We ran PBE on WMo3Ni4 (space group P-6m2) and found that its E_form is 0.15 eV/atom. When Al2AsNO8 (space group P222, #16) is calculated with PBE+D3(BJ), the crystal density is 2.602 g/cm3, the average nearest-neighbor distance is 1.614 angstrom, the cell length a is 4.536 angstrom, the b is 5.057 angstrom, the c is 7.538 angstrom and the average distance from the N site to its 4 nearest neighbors is 1.406 angstrom.